Simulation summary

Hg3Bi2 (space group Pn-3m) was studied in DFT-PBE (remark: doubtful), where its density of states within about 0.2 eV of the Fermi energy equals 0.541 states/eV per atom.

Within hybrid DFT (HSE06), AgCl4In (space group C2/m) (under biaxial strain of -1.5% in the (100) plane) is found to have a calculated band gap E_g of 2.70 eV.

BiO6Pb2Sc (space group Imm2) was studied in RPBE, where its directionally averaged hole effective mass (harmonic mean) equals 1.007 m0.

cubic Laves phase Co2Lu (space group Fd-3m) was studied in DFT-PBE, where its ρ equals 10.97 g/cm^3, its mean nearest-neighbour (NN) spacing equals 2.646 Å, its unit-cell edge length a equals 7.078 Å and its mean bond length between the Lu site and its 16 nearest neighbours equals 2.967 Å. Measurements on Co2Lu (Fd-3m) find a = 7.123 Å (C15 Cu2Mg type).

TmCd (space group Pm-3m) was studied in DFT-PBE, where its calculated band gap E_g equals 0.00 eV.

Within DFT (r2SCAN), HfSi4Ta2Zr (space group Pmm2) (under biaxial strain of -2% in the (001) plane) is found to have a density of states within about 0.2 eV of the Fermi energy of 0.536 states/eV per atom and a mean biaxial stress (tension positive) of -1.383 GPa.

HfS4Sn (space group P2/m) (under biaxial strain of -1.5% in the (100) plane) was studied in PBE+D3(BJ), where its strain energy per atom equals 4.922 meV/atom and its mean biaxial stress (tension positive) equals -2.365 GPa.

Within DFT-PBE, AlGaInLuO6 (space group Cm) (+2.4% strain applied along the [010] axis) is found to have a volume of 12.0 Å³/atom.

CoRu (space group Cm) (-3% strain applied along the [001] axis) was studied in PET-OMat-S (machine-learned potential), where its strain energy per atom equals 12.12 meV/atom and its σ_uniaxial (tensile > 0) equals -11.21 GPa.

Within hybrid DFT (HSE06), wurtzite AsGa (space group P6_3mc) is found to have a calculated E_g^dir of 1.424 eV. Experimentally, AsGa (F-43m) has a band gap of 1.42 eV (300 K, bulk).

Within MACE-MPA-0 (machine-learned potential), LaO2STi (space group P4/mmm) (remark: without LO-TO splitting) is found to have a highest phonon wavenumber at q = 0 (without LO–TO splitting) of 380 1/cm.

Within WC, fluorite CdF2 (space group Fm-3m) (-1.2% biaxial strain in the (001) plane) (remark: doubtful: it includes the strain energy of another functional's geometry) is found to have a strain energy per atom of 2.251 meV/atom.